Computed values

crystal & symmetry & case & theory & remark & result \\
\hline
CaPb$_3$F$_8$ & Pm$\bar{3}$m, cubic & - & PBEsol & - & calculated bandgap 4.4 eV \\
NbPd2 & Immm & at 4 GPa & r2SCAN+SOC & - & D(E) averaged from about 0.2 eV below to about 0.2 eV above E$_F$ 0.579 states/eV per atom; average band velocity magnitude at E$_F$ 5.797 10⁵ m/s \\
Ni2AgZn & P4/mmm & - & MACE-MPA-0 (machine-learned potential) & doubtful: it relaxed to a cell whose proportions differ from the given one's by over 8% & Hill shear modulus 47.78 GPa; isotropic Young's modulus in the Voigt–Reuss–Hill (VRH) scheme 127.6 GPa; elastic stiffness constant C$_{11}$ 193.8 GPa; elastic stiffness constant C$_{12}$ 72.58 GPa; elastic stiffness constant C$_{13}$ 120.4 GPa; elastic stiffness constant C$_{33}$ 148.8 GPa \\
AlInW$_2$O$_8$ & P$\bar{3}$m1, trigonal & - & r²SCAN & - & calculated bandgap 4.2 eV \\
NaLiZrSe3 & C2/m & - & DD-r2SCANH & - & calculated bandgap 2.2 eV \\
α-stannous selenide & Pnma, orthorhombic & +4.5% shear strain between [010] and [100] & r2SCAN+rVV10 & - & frequency of the lowest Γ-point optical mode (negative values denote imaginary frequencies) 31.47 cm^-1 \\
ZnCdSn$_2$O$_6$ & R3, rhombohedral & - & r²SCAN & - & hole eff. mass (directional harmonic avg.) 2.117 m_e; highest zone-center phonon frequency of the computed cell 707.1 cm^-1; energy of mixing ΔE$_{mix}$ (reference states: ZnSnO$_3$ and CdSnO$_3$, both in space group R3c) 15.35 meV atom⁻¹ \\
IrCoSi$_2$ & Pmn2$_1$, orthorhombic & - & PBEsol+DMFT & - & maximum dynamically screened moment of a d shell in the paramagnetic state 0.138 μB; maximum equal-time d-shell moment 1.341 μB; m*/m$_{band}$ 1.179 \\